Computed values

NaAlH4 (Cmcm); RPA@r²SCAN; formation enthalpy: -0.23 eV/atom [lab value: NaAlH4 (I41/a): formation enthalpy = -27 kcal/mol (298 K)]
BaAuGe₃ (I4mm); HSE12; atomic volume: 22.5 Å^3/atom
B4N2AsP (Pm), at 3 GPa; r²SCAN+rVV10; DOS within ~0.2 eV of EF: 0.016 states/eV per atom
K₃La₂YTe₆ (C2/m); DFT-LDA; hole conductivity effective mass (directional harmonic mean): 0.391 m_0; energy of mixing ΔE_mix (reference states: KLaTe₂ and KYTe₂, both in space group R3̄m): 4.421 meV per atom